Calculated properties

crystal  space group  method  average DOS within approximately ±0.4 eV of the Fermi level [states/eV per atom]
tetragonal Ag₆SnBi  P4/mmm, No. 123  r2SCAN meta-GGA  0.274